Simulation summary

With hybrid DFT (HSE06), we obtain for Sr2PtNiO6 in R-3 (-0.5% biaxial strain in the (11-20) plane) a theoretical band gap of 0.63 eV.

With DFT (PBEsol), we obtain for Sc2 Se1 Te2 in Immm a bulk modulus B<sub>0</sub> of 44 GPa.